* orthorhombic TiTaFeCoAs₂ (Pmn2₁, No. 31): DFT (PBEsol) average volume per atom 14.6 Å³/atom
* rhombohedral Ta₃C₂ (tantalum carbide) (R-3m, No. 166): r2SCAN meta-GGA magnetic moment 0.00 Bohr magnetons per atom
* tetragonal LaBiSe (lanthanum bismuth selenide) (P4/nmm, No. 129), (110) facet: r²SCAN+rVV10 workfunction 3.59 eV
* rhombohedral intermetallic ScTi₂Tc₄ (01-18) (R-3m, No. 166): r2SCAN meta-GGA surface energy 2.81 J/m²
* In2SnO5 (Pnma): HSE06 hybrid DFT calculated minimum direct energy gap 2.71 eV, calculated band gap with SOC 2.56 eV, ρ 7.11 g/cm³, energy relative to competing phases 84 meV per atom
* rhombohedral Ba₆BiSc(BO₃)₆ (R-3, No. 148): r²SCAN+rVV10 formation energy -3.00 eV per atom
* Al15BiSb8As8 (C2), start: r²SCAN: GW (G₀W₀@r²SCAN) calculated VBM–CBM gap 0.70 eV
* pre-perovskite PbTiO₃: HSE06 hybrid DFT calculated minimum direct energy gap 3.51 eV